{"compound": "CNC(CH₃)NC* → CNC(CH₂)NC* + H* on Ru(0001)", "method": "harmonic transition-state theory on r2SCAN+rVV10//rev-vdW-DF2", "remark": "the same calculation in rev-vdW-DF2 missed its lab check on barriers", "log10 of the forward rate constant in s⁻¹ (200 °C)": 5.7, "log10 of the forward rate constant in s⁻¹ (300 °C)": 6.7, "log10 of the forward rate constant in s⁻¹ (400 °C)": 7.5, "log10 of the backward rate constant in s⁻¹ (300 °C, per site at unit coverages)": 6.0}